We ran r2SCAN meta-GGA on the monoclinic ordered ZnSiSb₀.₅As₁.₅(1 1 -1) surface in C2 (ZnAs-terminated, with SiAs beneath, from the bulk band edges) and found that its electron affinity is 4.0 eV.
When the apatite-type Ba₁₀(PO₄)₆S(0001) surface (Ba-terminated, with 3 O beneath, from the bulk band edges) is calculated with HSE06 hybrid DFT, the electron affinity is 0.0 eV.
We ran r2SCAN meta-GGA on the orthorhombic BaCu₃InS₄(1 1 0) surface in Ama2 (terminated by 3 S, with CuS beneath, from the bulk band edges) and found that its electron affinity is 3.6 eV.
We ran HSE06 hybrid DFT on the monoclinic ordered SrTe₀.₇₅Se₀.₂₅(0 1 0) surface in P2/c (Sr₂Te₂-terminated, with Sr₂TeSe beneath, from the bulk band edges) and found that its electron affinity is 2.6 eV.
When the tetragonal Zr₂FePdBi₂(0 0 1) surface in I-42d (Zr₂Bi₂-terminated, with FePd beneath, from the bulk band edges) is calculated with r2SCAN meta-GGA, the electron affinity is 3.1 eV.
We ran r2SCAN+U on the monoclinic CoMn(PO₄)₂(0 1 0) surface in P2₁/m (terminated by 2 O, with CoMnP₂O₄ beneath, from the bulk band edges) and found that its electron affinity is 7.2 eV.
When the monoclinic Sr₅Ga₆O₁₄(0 1 0) surface in P2₁/c (terminated by half a layer of Sr₂Ga₂O₄, with O beneath, from the bulk band edges) is calculated with r2SCAN meta-GGA, the electron affinity is 2.2 eV.
When the monoclinic Mg₂CdTe₃(3 3 -1) surface in Cc (Mg₂CdTe₃-terminated, with Mg₂CdTe₃ beneath, from the bulk band edges) is calculated with HSE06 hybrid DFT, the electron affinity is 3.5 eV.